First-principles data

## InAg4Au, (100) slab, about 13 Å thick (on the ordered crystal's own axes), with Cu for the outermost Ag
DFT-PBEsol results
mean nearest-neighbor separation: 2.667 Å
separation of the outermost nuclei along the surface normal: 10.12 Å
nearest-neighbour distance from a substitution site to the rest of the slab: 2.534 Å

## AlGaTa4C2 (P-6m2, #187), (11-20) surface, 6.2 Å film
DFT-r2SCAN results
mean nearest-neighbor separation: 2.233 Å
slab thickness between the outermost nuclei: 4.610 Å
minimum atomic pair distance r_min: 2.047 Å

## Al3Cu2 (P-3m1, #164), (11-20) surface, 4.1 Å film
DFT-r2SCAN results
mean nearest-neighbor separation: 2.485 Å
slab thickness between the outermost nuclei: 2.272 Å
minimum atomic pair distance r_min: 2.476 Å

## SnNiMn (F-43m, #216), (110) surface, 10.2 Å film
DFT-r2SCAN results
mean nearest-neighbor separation: 2.498 Å
slab thickness between the outermost nuclei: 8.366 Å
minimum atomic pair distance r_min: 2.462 Å